{"formula": "product complex of the gas-phase protolysis Pt(CH3)3Cp + N2H4 → Pt(NH2NH)(CH3)3 + CpH", "case": "singlet", "xc": "ωB97X-D3(BJ)", "scissile Pt–C bond distance [Å]": 2.46, "MBO of the Pt–C bond that breaks in the reaction": 0.53, "scissile H–N bond distance [Å]": 2.59, "MBO of the H–N bond that breaks in the reaction": 0.00, "r_Pt–N (bond formed during the reaction) [Å]": 2.10, "Mayer bond order of the Pt–N bond formed in the reaction": 1.00}
{"formula": "gas-phase ligand transfer Pt(CH3)2(1,5-cod) + Al(C2H5)3 → Pt(C2H5)(CH3)(1,5-cod) + Al(C2H5)2(CH3)", "case": "cod: 1,5-cyclooctadiene", "xc": "ωB97X-D3(BJ)", "distance between the Pt and C atoms of the reacting bond in the first reactant [Å]": 2.06, "Mayer bond order of the reacting Pt-C bond in the first reactant": 0.93, "q_Hirshfeld(Pt) in the first reactant [e]": 0.36, "internuclear distance of the reacting Al–C bond in the second reactant [Å]": 1.96, "Mayer bond order (MBO) of the reactive Al–C bond in the second reactant": 1.03, "Al Hirshfeld charge (reactant 2) [e]": 0.57}
{"formula": "prereaction complex for the ligand exchange Pt(CH2CHCH2)2(g) + Si2H6(g) → PtH(CH2CHCH2)(g) + CH2CHCH2SiH2SiH3(g)", "case": "singlet", "xc": "ωB97X-D3(BJ)", "scissile Pt–C bond distance [Å]": 2.20, "MBO of the Pt–C bond that breaks in the reaction": 1.38, "scissile Si–H bond distance [Å]": 1.49, "MBO of the Si–H bond that breaks in the reaction": 0.93, "r_Pt–H (bond formed during the reaction) [Å]": 3.02, "Mayer bond order of the Pt–H bond formed in the reaction": 0.00}
{"formula": "gas-phase protolysis Pt(CH3)2(cod) + HBr → Pt(CH3)(cod)Br + CH4", "case": "cod: 1,5-cyclooctadiene", "xc": "ωB97X-D3(BJ)", "distance between the Pt and C atoms of the reacting bond in the first reactant [Å]": 2.06, "Mayer bond order of the reacting Pt-C bond in the first reactant": 0.93, "q_Hirshfeld(Pt) in the first reactant [e]": 0.36, "internuclear distance of the reacting H–Br bond in the second reactant [Å]": 1.42, "Mayer bond order (MBO) of the reactive H–Br bond in the second reactant": 0.99}